β-germanium nitride, bands: hse06, direction: fastest, kelvin: 300, field: 100, length: 50 | ensemble Monte Carlo (on r2SCAN's valleys corrected by HSE06) | electron v_avg from x = 0 to 50 nm under an applied field of 100 kV/cm 1.69 10⁷ cm/s | electron drift mobility in the field direction from Monte Carlo simulation 530 cm²/Vs